According to PBEsol ΔSCF on HSE06 geometries, an O atom (bonded to 1 Zn at 2.01 Å and 3 In at 2.15 to 2.27 Å; 1.5 Å from the defect's centre; 3.4 Å into the amorphous In3GaZn2O8 from the interface) at an O vacancy (charge 0; 4.0 Å into the amorphous In3GaZn2O8 from the interface) in a stack of bilayer of a-HfO2 on top of a-In3GaZn2O8 (remark: atoms' shifts narrowly missed their lab check; one small model of the interface; includes a wider rearrangement of the stack; atoms move off their sites; the defect has rebonded away from its first site) has an O 1s core-level shift relative to the same atom in the defect-free structure of 0.63 eV, an O 1s chemical shift due to initial-state effects, relative to the same atom in the defect-free system of 0.83 eV and an O 1s chemical shift due to final-state effects, relative to the same atom in the defect-free system of -0.20 eV.
At the r²SCAN ΔSCF level, an O atom (neighbours Ga at 1.84 Å (which has 4 O), Zn at 1.98 Å (4 O), Ga at 2.01 Å (5 O), Zn at 2.16 Å (5 O)) in amorphous In-Ga-Zn-O (In:Ga:Zn = 1:3:2) (quenched sample no. 6, free of defects) (remark: not checked against measurements; a learned potential made the glass) shows an O 1s BE shift vs. mean O BE of the defect-free film of 0.42 eV.
According to HSE06 ΔSCF on r²SCAN geometries, an O atom (neighbours Ga at 1.83 Å (which has 4 O), Zn at 1.93 Å (4 O), Zn at 1.93 Å (4 O)) in amorphous In-Ga-Zn-O (In:Ga:Zn = 1:3:6) (quenched sample no. 7, free of defects) (remark: not checked against measurements; a learned potential made the glass) has an O 1s BE shift vs. mean O BE of the defect-free film of -0.07 eV.
At the HSE06 ΔSCF on r²SCAN geometries level, the Al-vacancy pair (Al_La–V_O) in A-type lanthanum oxide (charge +2, on the O site with 6 La at 2.73 Å and the O site with 4 La at 2.37 to 2.45 Å, atom: O with 1 Al at 1.80 Å and 3 La at 2.45 to 3.00 Å, 1.8 Å from the defect) (remark: such values missed their lab check) shows an oxygen 1s core-electron binding energy minus its value at the same site in the defect-free lattice of 0.53 eV and an O 1s binding energy minus its site-averaged value in the defect-free lattice of 0.66 eV.
According to r²SCAN ΔSCF, the Ta-O pair (Ta_Hf–O_i) in ordered Hf0.5Zr0.5O2 (Pc) (polar orthorhombic phase, Hf and Zr in alternate (001) planes, charge -1, atom: O with 1 Ta at 2.04 Å, 2 Zr at 2.10 to 2.12 Å and 5 O at 2.29 to 2.52 Å, part of the defect) (remark: such values missed their lab check) has an O 1s binding energy minus its site-averaged value in the defect-free lattice of -0.71 eV, an initial-state component of the O 1s XPS chemical shift, referenced to the mean of all oxygen sites in the defect-free crystal of -0.54 eV and a final-state relaxation contribution to the O 1s BE shift from the perfect-lattice O site average of -0.17 eV.
At the HSE06 ΔSCF level, an O atom (bonded to 1 O at 1.48 Å and 2 In at 2.07 to 2.44 Å; 2.8 Å from the defect's centre; 5.8 Å into the amorphous InGa3Zn2O8 from the other interface) at interstitial O (charge 0; 6.4 Å into the amorphous InGa3Zn2O8 from the interface) in a stack of amorphous Al2O3 on amorphous InGa3Zn2O8 (remark: atoms' shifts narrowly missed their lab check; one small model of the interface; includes a wider rearrangement of the stack; atoms move off their sites) shows an E_B − ⟨E_B⟩ for O 1s (average taken inside the amorphous InGa3Zn2O8 without the defect) of 1.56 eV.
At the HSE06 ΔSCF level, an O atom (bonded to 4 Al at 1.77 to 2.11 Å; 4.1 Å from the defect's centre; 4.5 Å into the amorphous Al2O3 from the interface) at an O vacancy (charge +2; 0.4 Å into the amorphous Al2O3 from the interface) in a stack of bilayer of a-Al2O3 on top of a-InGaZnO4 (remark: atoms' shifts narrowly missed their lab check; one small model of the interface; includes a wider rearrangement of the stack; an unsure alignment; atoms move off their sites) shows an E_B − ⟨E_B⟩ for O 1s (average taken inside the amorphous Al2O3 without the defect) of 0.83 eV.
According to HSE06 ΔSCF on HSE06+D3(BJ) geometries, an O atom (bonded to 3 Hf at 2.00 to 2.18 Å; 2.4 Å from the defect's centre; 4.1 Å into the amorphous HfO2 from the interface) at an O vacancy (charge +1; spin moment 1 μB; 3.2 Å into the amorphous HfO2 from the interface) in a stack of amorphous HfO2 on monolayer WS2 (remark: atoms' shifts narrowly missed their lab check; one small model of the interface; the mean of any spin-split line) has an E_B − ⟨E_B⟩ for O 1s (average taken inside the amorphous HfO2 without the defect) of 0.39 eV.
According to HSE06 ΔSCF, an O atom (bonded to 2 Si at 1.61 to 1.62 Å with an angle of 146°; 5.2 Å from the defect's centre; 6.0 Å into the amorphous SiO2 from the other interface) at an O vacancy (charge 0; 4.6 Å into the amorphous SiO2 from the interface) in a stack of SiO2/4H-SiC(1-100) interface (remark: atoms' shifts narrowly missed their lab check; one small model of the interface) has an O 1s core-level shift relative to the same atom in the defect-free structure of -0.02 eV.
According to PBEsol ΔSCF on HSE06 geometries, an O atom (bonded to 1 Zr at 1.91 Å and 1 Hf at 1.95 Å with an angle of 154°; 2.2 Å from the defect's centre; 0.8 Å into the orthorhombic Hf0.5Zr0.5O2 from the interface) at an O vacancy (charge +2; 3.0 Å into the orthorhombic Hf0.5Zr0.5O2 from the interface) in a stack of Hf0.5Zr0.5O2 (orthorhombic, (100) orientation) on SiO2 (amorphous) (remark: atoms' shifts narrowly missed their lab check; one small model of the interface; the alloy is an ordered stand-in) has an O 1s core-level binding-energy shift relative to the mean line inside the defect-free orthorhombic Hf0.5Zr0.5O2 of -0.18 eV, an initial-state term of the O 1s binding-energy shift relative to the average line in the orthorhombic Hf0.5Zr0.5O2 without the defect of -0.26 eV and a final-state term of ΔE_B(O 1s) relative to the mean E_B inside defect-free orthorhombic Hf0.5Zr0.5O2 of 0.08 eV.
At the LAK ΔSCF on r²SCAN geometries level, an O atom (neighbours Zn at 1.95 Å (which has 4 O), In at 2.07 Å (5 O), In at 2.13 Å (5 O); 3.56 Å from the defect) at an O vacancy (charge 0; the missing O was bonded to 1 In and 3 Zn; nearest metals In at 1.5 Å, Zn at 1.9 Å, Zn at 2.2 Å, Zn at 2.9 Å and Zn at 3.3 Å) in amorphous In-Zn mixed oxide with a molar In-to-Zn ratio of 1:1 (remark: not checked against measurements; a learned potential made the glass) shows an O 1s BE shift vs. mean O BE of the defect-free film of -0.42 eV.
At the HSE06 ΔSCF on r²SCAN geometries level, an O atom (of a hydroxyl; neighbours Ga at 1.88 Å (which has 4 O), Ga at 1.92 Å (4 O); H at 0.976 Å; 0.98 Å from the defect) at an O vacancy holding two H (charge +2; as one H on metal and a hydroxyl; the missing O was bonded to 3 Ga; nearest metals Ga at 1.8 Å, Ga at 1.9 Å, Ga at 2.3 Å, Ga at 3.0 Å and Ga at 3.7 Å) in am-Ga2O3 (remark: a learned potential made the glass; without the cell's charged background, about 0.2 eV higher per unit of positive charge) shows an O 1s BE shift vs. mean O BE of the defect-free film of 2.11 eV.
According to LAK ΔSCF on r²SCAN geometries, an O atom (neighbours In at 2.05 Å (which has 4 O), In at 2.15 Å (5 O), In at 2.27 Å (5 O); 2.35 Å from the defect) at an O vacancy (charge +2; the missing O was bonded to 2 In and 2 Zn; nearest metals Zn at 2.2 Å, In at 2.5 Å, Zn at 2.6 Å, In at 2.6 Å and Zn at 3.3 Å) in amorphous In-Zn oxide (In:Zn = 1:2) (remark: not checked against measurements; a learned potential made the glass; without the cell's charged background, about 0.2 eV higher per unit of positive charge) has an O 1s BE shift vs. mean O BE of the defect-free film of 0.04 eV.
At the LAK ΔSCF on r²SCAN geometries level, a hydroxyl's O at an O vacancy holding two H (charge +2) in amorphous In-Ga-Zn oxide (In:Ga:Zn = 5:1:3) (remark: a learned potential made the glass; without the cell's charged background, about 0.2 eV higher per unit of positive charge; some sites include a lasting rearrangement of the glass) shows an average O 1s chemical shift from the mean oxygen binding energy in the defect-free film (6 sites) of 1.54 eV, a lowest of 6 site-resolved oxygen 1s binding-energy shifts, with the oxygen mean in the defect-free film taken as zero of 1.10 eV, a highest of 6 site-resolved oxygen 1s binding-energy shifts, with the oxygen mean in the defect-free film taken as zero of 1.81 eV, an O 1s BE shift vs. the defect-free film's O mean (average of the 3 sites with 3 In as bonded neighbors) of 1.39 eV and a chemical shift of the O 1s binding energy with respect to its average in the defect-free film, averaged over the 3 O atoms bound to 1 In and 2 Zn of 1.70 eV.
At the r²SCAN ΔSCF on HSE06 geometries level, an O atom (bonded to 1 H at 0.96 Å and 2 Hf at 2.00 to 2.33 Å; bonded to the added H; 2.9 Å into the amorphous HfO2 from the SiO2/HfO2 interface nearest the channel's lower face) at interstitial H (charge +1; 2.4 Å into the amorphous HfO2 from the SiO2/HfO2 interface nearest the channel's lower face) in a stack of HfO2/SiO2 on a (110)-oriented silicon substrate (remark: atoms' shifts narrowly missed their lab check; one small model of the interface) shows an O 1s core-level shift relative to the same atom in the defect-free structure of 2.46 eV.
According to RPBE ΔSCF on r²SCAN+rVV10 geometries, an O atom (in C11H10Co2O5; bonded to C; O-C 1.16 Å; one of 4 alike) of the adsorbed product of the step CCTBA → CO* + C11H10Co2O5* (CCTBA dissociates at its Co-C bond) on clean Cu(111) surface (surface coverage 1.14 nm⁻²) (remark: not checked against measurements; the product may have lower forms) has a ΔE_B(O 1s) + Φ(adsorbate-free surface), relative to gaseous Co2(CO)6(HC≡CtBu), O bonded to C of -2.87 eV.
According to r²SCAN ΔSCF, an O atom (neighbours Ga at 1.89 Å (which has 4 O), Ga at 1.97 Å (4 O), Zn at 1.97 Å (4 O), Zn at 2.29 Å (4 O); 2.53 Å from the defect) at an O vacancy holding one H (charge +1; as H on metal; the missing O was bonded to 1 Ga and 3 Zn; nearest metals Zn at 1.7 Å, Zn at 2.0 Å, Ga at 2.1 Å, Zn at 2.9 Å and Ga at 3.4 Å) in amorphous Ga-Zn mixed oxide with a molar Ga-to-Zn ratio of 1:1 (remark: not checked against measurements; a learned potential made the glass; without the cell's charged background, about 0.2 eV higher per unit of positive charge) has an O 1s BE shift vs. mean O BE of the defect-free film of -0.07 eV.
According to HSE06 ΔSCF on r²SCAN+rVV10 geometries, an O atom (bonded to S, and to Zr of the surface) of intact adsorbed MeSO3H on surface-hydroxylated m-ZrO2(-111) (4.5 OH_br/nm²) (surface coverage 0.75 nm⁻²) (remark: not checked against measurements; at best metastable, as a reacted form is lower; a bond of the surface opens) has an O 1s binding energy minus that of O bonded to S in gaseous CH3SO3H of -1.25 eV.
According to HSE06 ΔSCF on r²SCAN geometries, an O atom (neighbours In at 2.06 Å (which has 4 O), In at 2.09 Å (5 O), In at 2.10 Å (6 O); 2.94 Å from the defect) at an O vacancy with one H 2.6 Å away (charge -1; as H on metal; the missing O was bonded to 4 In; the metals nearest to the vacant site are In at 1.8 Å, In at 2.1 Å, In at 2.3 Å, In at 3.0 Å and In at 3.9 Å) in am-In2O3 (remark: not checked against measurements; a learned potential made the glass; it may ionize in a larger cell; metals trap two of the electrons, and in HSE06 such forms are almost never as stable as charge +1; without the cell's charged background, about 0.2 eV higher per unit of positive charge) has an O 1s BE shift vs. mean O BE of the defect-free film of -0.14 eV.
According to HSE06 ΔSCF on r²SCAN+rVV10 geometries, an O atom (bonded to H and O) of intact adsorbed H2O2 on clean (110)-oriented GaAs surface (surface coverage 0.74 nm⁻²) (remark: not checked against measurements; at best metastable, as a reacted form is lower; less sure, as electrons probably drifted into a level that the hole pulls down) has an O 1s binding energy shift relative to the O atom bonded to H and O in gas-phase H2O2 of -2.81 eV.
At the HSE06 ΔSCF on r²SCAN+rVV10 geometries level, an O atom (bonded to C and Al) of intact adsorbed Al(OEt)3 on α-cristobalite SiO2(101) surface with 4.9 single silanol groups per nm² (surface coverage 0.61 nm⁻²) (remark: not checked against measurements) shows a core-level O 1s binding-energy shift (relative to O bonded to C and Al in gaseous Al(OEt)3) of -0.65 eV.
At the LAK ΔSCF on r²SCAN geometries level, an O atom (of a hydroxyl; neighbours Zn at 2.01 Å (which has 5 O), Zn at 2.15 Å (5 O), In at 2.19 Å (6 O); H at 0.965 Å; 0.96 Å from the defect) at interstitial H (charge -1; as a hydroxyl; nearest metals Zn at 2.4 Å, In at 2.5 Å, Zn at 2.8 Å, Zn at 2.8 Å and Zn at 2.9 Å) in amorphous In-Zn mixed oxide with a molar In-to-Zn ratio of 2:1 (remark: a learned potential made the glass; it may ionize in a larger cell; metals trap two of the electrons, and in HSE06 such forms are almost never as stable as charge +1; includes a lasting rearrangement of the glass; without the cell's charged background, about 0.2 eV higher per unit of positive charge) shows an O 1s BE shift vs. mean O BE of the defect-free film of 1.47 eV.
According to r²SCAN ΔSCF, an O atom (neighbours Zn at 1.92 Å (which has 3 O), Ga at 1.93 Å (4 O), Zn at 2.11 Å (5 O), In at 2.17 Å (6 O); 2.55 Å from the defect) at an O vacancy holding one H (charge -1; as H on metal; the missing O was bonded to 1 In, 1 Ga and 2 Zn; nearest metals In at 1.7 Å, Zn at 2.1 Å, Zn at 2.2 Å, Ga at 2.6 Å and Ga at 3.5 Å) in amorphous In-Ga-Zn-O (In:Ga:Zn = 1:1:2) (remark: not checked against measurements; a learned potential made the glass; metals trap two of the electrons, and in HSE06 such forms are almost never as stable as charge +1; without the cell's charged background, about 0.2 eV higher per unit of positive charge) has an O 1s BE shift vs. mean O BE of the defect-free film of -0.22 eV.
According to HSE06 ΔSCF on r²SCAN geometries, an O atom (neighbours Ga at 1.84 Å (which has 4 O), Ga at 1.88 Å (5 O), In at 2.18 Å (5 O)) in amorphous In-Ga-Zn-O (In:Ga:Zn = 1:2:1) (quenched sample no. 5, free of defects) (remark: not checked against measurements; a learned potential made the glass) has an O 1s BE shift vs. mean O BE of the defect-free film of 0.08 eV.